First-principles data

Ga4AlAsSb4 (space group Cm), (010) surface, 6.4 Å film by HISS -> calculated minimum direct band gap 1.174 eV
Ac1 Bi2 Li2 Rb1 (112̄0) (space group #164), 9.8 Å film by PBEsol -> calculated minimum direct band gap 0.577 eV
Bi1 Ir1 Se1 (1 0 0) (space group #14), 12.7 Å film by HSE06 -> calculated minimum direct band gap 0.624 eV
SrCaTi2O6 (space group I-42m), (100) surface, 10.8 Å film by HSE06 -> calculated minimum direct band gap 4.081 eV
Si1 Sn1 (1 0 0) (space group #58), 12.0 Å film, hydrogen-capped by HSE06 -> calculated minimum direct band gap 1.728 eV, γ (relative to bulk and molecular H₂) 0.495 J/m²
Hf1 S3 Se3 Zr2 (space group #8), two-dimensional structure, 1 layer by HSE06+D3(BJ) -> calculated minimum direct band gap 1.625 eV
HfPt2S6 (space group R-3) by HISS+SOC -> calculated minimum direct band gap 2.782 eV, reciprocal of the direction-averaged inverse hole effective mass 0.914 m_e
Bi4 S5 Se1 (space group #12) by PBEsol+D3 -> calculated minimum direct band gap 0.669 eV
NaAuC2 (space group P4/mmm), (110) surface, 13.1 Å film by LDA -> calculated minimum direct band gap 1.022 eV
SrMg2As2 (space group P-3m1), (10-11) surface, 6.8 Å film by LDA -> calculated minimum direct band gap 1.602 eV
Al4 As1 P1 Sb2 (112̄0) (space group #156), 4.1 Å film by HISS -> calculated minimum direct band gap 2.762 eV
Cs2BaCd2O4 (space group C2/m), (010) surface, 5.9 Å film by HSE06 -> calculated minimum direct band gap 2.884 eV